Formula; Space group; Case; Theory; Remark; Quadrupole coupling eQVzz/h of ⁶⁹Ga [MHz]; Net spin on the atom (in its Voronoi cell) [electrons]
alpha-gallium nitride; -; substitutional Pt impurity at the Ga site, charge 0, spin 3/2, about C3v symmetry, nucleus: Ga with 4 N at 1.94 to 1.95 Å, 6.38 Å from the atom with the most spin, mean of 6 alike; PBEsol on HSE06 geometries; -; 2.52; 0.002
InGaZnO₄ (IGZO); P2/m, monoclinic; complex of a substitutional Si impurity at the Ga site and the F interstitial, Ga and Zn ordered in rows, charge +1, spin 1/2, about C1 symmetry, nucleus: Ga with 5 O at 1.87 to 2.13 Å, 3.58 Å from the atom with the most spin; r2SCAN on HSE06 geometries; a lower, rearranged state exists; 6.60; 0.001
β-gallium oxide; -; complex of a native O interstitial and a native O interstitial, charge +1, spin 1/2, about C1 symmetry, nucleus: Ga with 6 O at 1.91 to 2.04 Å, 2.02 Å from the atom with the most spin; r2SCAN on HSE06 geometries; this charge is never the stable one; 12.1; -0.002